First-principles data

[HSE06 on r2SCAN geometries] am-InGaZnO4, Zn atom (bonded to 5 O; 3.91 Å from the defect) at an O vacancy holding one H (charge +1; as H on metal; the missing O was bonded to 2 In and 1 Ga; nearest metals Ga at 1.8 Å, In at 2.2 Å, In at 3.0 Å, Ga at 3.7 Å and Ga at 3.7 Å) (remark: such values missed their lab check; a learned potential made the glass): quadrupole coupling C_Q of ⁶⁷Zn = 15.3 MHz